Compound; Space group; Case; Method; Result
Mg2Sn; Fm-3m; on the lattice of Mg2Pb; vdW-DF-cx; lowest zone-center optical phonon frequency (negative if imaginary) 187.4 cm-1
monoclinic Hf2O8TiZr; No. 6; ε_[010] = +1.6%, uniaxial; PET-MAD-S 1.6 (machine-learned potential); "energy relative to the unstrained structure 1.780 meV per atom; uniaxial stress (+ tensile, − compressive) 3.165 GPa"
rhombohedral gadolinium orthogallate; No. 161; -; DFT (PBE); E_form -2.6 eV/atom
rhombohedral Co3RuSi4; No. 146; biaxial ε∥ = -2%, (0001) plane; DFT (PBEsol); volume 11 A^3/atom
tetragonal HfO6RuSn2; No. 123; -; DFT (PBEsol); "electronic density of states near the Fermi level (within about 0.2 eV) 0.386 states/eV per atom; spin polarization near the Fermi level 6.86 %; largest local magnetic moment (spin contribution) 0.709 μ_B"
rhombohedral AlGaO3; No. 155; biaxial ε∥ = -3.6%, (10-10) plane; MACE-MPA-0 (machine-learned potential); volume 9 A^3/atom
orthorhombic CoIrNiRuSi8; No. 25; -; DFT (PBEsol); electronic density of states near the Fermi level (within about 0.4 eV) 0.357 states/eV per atom
monoclinic GeNa2O2; No. 15; -; DFT (PBE); E_form -1.2 eV/atom
cubic BaO6Ru2Sr; No. 225; biaxial ε∥ = -4.5%, (001) plane; DFT (PBE); calculated energy gap 0.0 eV
Pd2Ga; P-62m; -; PET-OMat-S (machine-learned potential); bulk modulus B0 143 GPa
tetragonal manganese(IV) oxide; No. 102; -; DFT (PBEsol); magnetic moment per atom 0.0 Bohr magnetons per atom
Hg2Zn3S4Se; Imm2; +3% shear strain between [100] and [010]; DFT (PBEsol); "mean nearest-neighbour distance 2.388 angstrom; min. S–1NN distance 2.337 angstrom; longest S–X distance (X = first-shell neighbor) 2.538 angstrom"